We ran r²SCAN+D3(BJ) on trigonal TaWMo₂S₈ [P3m1] (+1% (0001) biaxial strain) (remark: without LO-TO splitting) and found that its highest-frequency Γ mode without LO–TO splitting is 459 cm-1.

When In2GaN2As [P3m1] (+1.5% shear strain between [1-100] and [11-20]) is calculated with r²SCAN (remark: without LO-TO splitting), the highest-frequency Γ mode without LO–TO splitting is 597 cm-1.